Simulation summary

[r2SCAN+D3(BJ)-ATM] Ga4ScAlN6 (space group Cm), -2.4% uniaxial strain along [001]: mean atomic volume = 11.5 Å³ per atom